According to r2SCAN, an O atom (neighbours Ga at 1.85 Å (which has 3 O), Zn at 2.02 Å (4 O), In at 2.03 Å (4 O); 3.4 Å from the defect) at an O vacancy (charge +1; the missing O was bonded to 2 In, 1 Ga and 1 Zn; nearest metals Ga at 1.8 Å, Zn at 2.3 Å, In at 2.4 Å, In at 3.1 Å and Ga at 3.7 Å) in low-density amorphous structure of InGaZnO4 at 5.24 grams per cubic centimetre (remark: not checked against measurements; a learned potential made the glass; this form is never the stable one in HSE06) has an A_iso(¹⁷O) of -67.3 MHz, a principal ¹⁷O hyperfine coupling constant of smallest magnitude of -58.4 MHz, a ¹⁷O HFC tensor principal value of intermediate magnitude of -59.7 MHz and a principal ¹⁷O hyperfine coupling constant of largest magnitude of -83.8 MHz.